DFT results

formula  space group  case  theory  remark  result
Ta5Ru6Ni  #71  -  DFT (PBEsol)  -  calculated band gap 0.0 eV
SrAu4CuGa2  #166  (10-10) surface, 6.3 Å film  BEEF-vdW  doubtful: it includes the strain energy of another functional's geometry  surface energy 0.7 J/m2